formula; space group; theory; result
Ru12Zn2P7; P-6; r2SCAN; "magnetisation 0.040 T; spin polarisation at Fermi level -50 %"
Fe2Pt3Zn; P4/mmm; r2SCAN; "magnetisation 1.01 T; spin polarisation at Fermi level -46 %"
Mn5Si; C2/m; r2SCAN; "magnetisation 0.084 T; spin polarisation at Fermi level -38 %"
Ba3ScPu2O9; P3m1; r2SCAN+U; magnetisation 0.049 T
Tl3U2VSe6; C2/m; r2SCAN+rVV10; magnetisation 0.28 T
Tl2MnV2Te6; C2/m; r2SCAN+rVV10; "magnetisation 0.26 T; spin polarisation at Fermi level 69 %"
CeMnSe3; P21/m; r2SCAN; "magnetisation 0.49 T; spin polarisation at Fermi level 96 %"
Ba3Zn2NpO9; P-3m1; r2SCAN; "magnetisation 0.055 T; spin polarisation at Fermi level -94 %"